DFT results

1. silanol-terminated SiO2 (α-cristobalite, (101) face) with 4.9 single ≡Si–OH sites per nm², Ge atom (bonded to 2 Cl, and to O of the surface) of intact adsorbed GeCl2, surface coverage 0.61 nm⁻²: r2SCAN ΔSCF on r2SCAN+rVV10 geometries (remark: not checked against measurements; a 3p hole stands in for the 3d one) Ge 3d5/2 binding energy shift relative to Ge bonded to 2 Cl in gas-phase GeCl2 -1.17 eV, initial-state contribution to the Ge 3d5/2 core-level shift relative to Ge bonded to 2 Cl in gas-phase GeCl2 -0.36 eV, Ge 3d5/2 BE shift due to final-state effects, referenced to Ge with 2 bonded Cl neighbors in GeCl2 vapor -0.81 eV
2. pristine Cu(111), Ge atom (in Ge2H5; bonded to 2 H and Ge, and to 3 Cu of the surface) of reacted Ge2H6 (split into Ge2H5 (on Cu) and H (on Cu)), surface coverage 1.14 nm⁻²: RPBE ΔSCF on r2SCAN+rVV10 geometries (remark: not checked against measurements; a 3p hole stands in for the 3d one; other products may be lower) Ge 3d5/2 binding energy shift with respect to Ge bound to 3 H and another Ge in gaseous Ge2H6 (adsorbate-free surface's work function added) -2.32 eV
3. bare (001) surface of C54-TiSi2, Ge atom (bonded to 4 H, and to 2 Si and 2 Ti of the surface) of intact adsorbed GeH4, surface coverage 0.64 nm⁻²: PBEsol ΔSCF on r2SCAN+rVV10 geometries (remark: not checked against measurements; the thin slab distorts; the surface is metastable, as it has a lower form; partly dissociated, with a bond stretched by over 18%; a 3p hole stands in for the 3d one; at best metastable, as a reacted form is lower) Ge 3d5/2 CLS relative to Ge coordinated to 4 H in an isolated GeH4 molecule, with the pre-adsorption surface work function added -3.10 eV
4. NiAl(110) (clean surface), Ge atom (in Cl3Ge; bonded to 3 Cl, and to Ni of the surface) of reacted GeCl4 (split into Cl3Ge (on Al and Ni) and Cl (on Al and Ni)), surface coverage 1.08 nm⁻²: r2SCAN ΔSCF on r2SCAN+rVV10 geometries (remark: not checked against measurements; a 3p hole stands in for the 3d one; other products may be lower) Ge 3d5/2 CLS relative to Ge coordinated to 4 Cl in an isolated GeCl4 molecule, with the pre-adsorption surface work function added -4.04 eV, initial-state component of the Ge 3d5/2 XPS chemical shift with respect to Ge coordinated by 4 Cl in gaseous GeCl4, after addition of the adsorbate-free substrate's work function -1.16 eV, Ge 3d5/2 binding-energy shift due to final-state effects, relative to germanium bonded to 4 chlorine atoms in gaseous GeCl4, after adding the work function of the surface without adsorbates -2.88 eV